First-principles data

GaAuMn6C2 (P4/mmm, no. 123), +1% equibiaxial strain in (100), other strain components zero by DFT-PBE → density of states at the Fermi level 0.613 states/eV per atom, spin polarisation near the Fermi level -55.55 %, largest spin moment on one atom 2.730 μB, energy relative to the unstrained cell 2.977 meV/atom, mean in-plane stress, positive in tension 3.908 GPa
FeHfSr2O6 (Fm-3m, no. 225) by SevenNet-0 (machine-learned potential) (remark: without LO-TO splitting) → highest zone-center phonon 679 cm⁻¹